Calculated properties

Calculations on the reaction HfI4 → HfI3* + I* at a full inhibitor layer of (dimethylamino)trimethylsilane (bound by SiMe3(NMe2) → SiC5H14N* + ½ H2; 2.0 per nm²) on bare (110) face of tungsten (1.48 nm² cell) with r2SCAN+rVV10 (remark: the inhibitors move aside, over an unknown barrier) yield a reacting Hf-I distance at the transition state of 4.07 Å, a reacting Hf-W distance at the transition state of 4.21 Å and a reacting I-W distance at the transition state of 3.45 Å.